Simulation summary

PBE run on 8H-ZnS [P63mc], +1% uniaxial strain along [0001] finished: ΔE vs. the undeformed cell = 0.648 meV/atom, uniaxial tensile stress (negative in compression) = 1.147 GPa
LDA run on monoclinic Ge2SeTe [P2_1/m, no. 11], [010]–[100] shear strain: +2.4% finished: ΔE vs. the undeformed cell = 2.764 meV/atom, shearing stress (τ) = 1.532 GPa
SevenNet-0 (machine-learned potential) run on CaCu5-type Co5Gd, -4.5% strain along the [0001] axis, no transverse cell relaxation finished: ΔE vs. the undeformed cell = 23.59 meV/atom, uniaxial tensile stress (negative in compression) = -12.50 GPa
PET-OMat-S (machine-learned potential) run on cubic magnesium zinc oxide Mg3ZnO4 [Pm-3m, no. 221], uniaxial strain ∥ [111]: -3% finished: ΔE vs. the undeformed cell = 8.127 meV/atom, uniaxial tensile stress (negative in compression) = -8.765 GPa
rev-vdW-DF2 run on antimonselite (antimony triselenide), (100) biaxial strain, ε∥ = -2.25%, ε⊥ = 0 finished: ΔE vs. the undeformed cell = 8.897 meV/atom, ⟨σ∥⟩ (tension positive) = -2.383 GPa
LDA run on orthorhombic germanium selenide, (100) biaxial strain, ε∥ = +2%, ε⊥ = 0 finished: ΔE vs. the undeformed cell = 6.083 meV/atom, ⟨σ∥⟩ (tension positive) = 2.205 GPa
PBE run on tetragonal ZrHfSi2O8 [I-4m2, no. 119], (110) biaxial strain, ε∥ = +1%, ε⊥ = 0 (remark: doubtful) finished: ΔE vs. the undeformed cell = 3.092 meV/atom
GFN1-xTB (tight binding) run on tetragonal HfGeSi4N8 [I-4, no. 82], (001) in-plane biaxial strain of -1.5% finished: ΔE vs. the undeformed cell = 3.172 meV/atom, ⟨σ∥⟩ (tension positive) = -3.011 GPa
r2SCAN run on rhombohedral In4S3Se3 [R32, no. 155], (10-10) in-plane biaxial strain of -1.2% finished: ΔE vs. the undeformed cell = 2.191 meV/atom, ⟨σ∥⟩ (tension positive) = -1.215 GPa
MACE-MPA-0 (machine-learned potential) run on In7P5As2 [R3m], +2.4% uniaxial strain along [0001], other dimensions held finished: ΔE vs. the undeformed cell = 5.361 meV/atom, uniaxial tensile stress (negative in compression) = 2.547 GPa
rigid-ion Morse (force field) run on tetragonal TiZrCaSrO6 [P4/n, no. 85], uniaxial strain ∥ [110]: +1.2% finished: ΔE vs. the undeformed cell = 1.206 meV/atom, uniaxial tensile stress (negative in compression) = 2.510 GPa
GFN1-xTB (tight binding) run on α-silicon nitride [P31c, no. 159], (0001) biaxial strain, ε∥ = -2.4%, ε⊥ = 0 finished: ΔE vs. the undeformed cell = 18.57 meV/atom, ⟨σ∥⟩ (tension positive) = -11.27 GPa
PBEsol run on ceria (CeO2) [Fm-3m], +1% biaxial strain in the (111) plane finished: ΔE vs. the undeformed cell = 1.767 meV/atom, ⟨σ∥⟩ (tension positive) = 2.406 GPa
PET-OMat-S (machine-learned potential) run on CuPt-ordered GaInSb2, (0001) biaxial strain, ε∥ = -2.25%, ε⊥ = 0 finished: ΔE vs. the undeformed cell = 10.66 meV/atom, ⟨σ∥⟩ (tension positive) = -2.372 GPa
MACE-MPA-0 (machine-learned potential) run on trigonal intermetallic Co2Ag3Cu11 [P3m1, no. 156], uniaxial strain ∥ [0001]: -0.8% finished: ΔE vs. the undeformed cell = 0.455 meV/atom, uniaxial tensile stress (negative in compression) = -1.385 GPa
SevenNet-l3i5 (machine-learned potential) run on triclinic zirconium hafnium titanium oxide Zr2HfTiO8 [P1, no. 1], (100) biaxial strain, ε∥ = +1%, ε⊥ = 0 finished: ΔE vs. the undeformed cell = 2.923 meV/atom, ⟨σ∥⟩ (tension positive) = 3.848 GPa